{"formula": "Cl-passivated 2×1 Si(100) surface with each dimer atom capped by a single Cl", "case": "recoil ejection of Cl from the surface, kick 25° from the outward normal at a random open azimuth to the Cl atom, which has 1 Cl-Si bond to the surface and is outermost, 1.18 nm² cell at 0 K", "xc": "DFT-r2SCAN", "remark": "Bader's method divides the host's own bonds unreliably", "mean Bader charge ⟨q_Si⟩ of its bonding partners before the recoil [e]": 0.67}